{"compound": "normal C-C bond near the interface between SiO2 and the polar faces of 4H-SiC (model 4)", "system": "1.1 Å into the 4H-SiC from interface 1, the Si face, (0001), of 4H-SiC against SiO2, at a site bonded to 1 C + 3 Si", "method": "HSE06", "remark": "one site in one model; one charge is only metastable; this method missed its lab check", "defect level (0/-1) above EV of 4H-SiC [eV]": 4.35, "ε(0/-1) relative to the conduction band minimum of 4H-SiC, measured downward [eV]": -1.22, "trap energy ET − EV for the 0/-1 transition, with respect to the a-SiO2 valence band [eV]": 6.87, "(0/-1) charge transition level below the CBM of amorphous SiO2 [eV]": 0.60, "defect level (0/-2) above EV of 4H-SiC [eV]": 4.03, "ε(0/-2) relative to the conduction band minimum of 4H-SiC, measured downward [eV]": -0.90}
{"compound": "dangling bond of C3≡Si• type near the Al2O3/4H-SiC(0001) interface", "system": "0.9 Å into the 4H-SiC from interface 1, the Si face, (0001), of 4H-SiC against Al2O3", "method": "TASK", "remark": "one site in one model; the same calculation in HSE06 failed its lab check", "defect level (+1/0) above EV of 4H-SiC [eV]": 1.33, "defect level (0/-1) above EV of 4H-SiC [eV]": 2.25}